Simulation summary

With PW91, we obtain for the (100) surface plane of potassium tetrafluoroaluminate (KAlF4) [#119] (slab thickness = 18.3 Å) a calculated minimum direct band gap of 6.120 eV.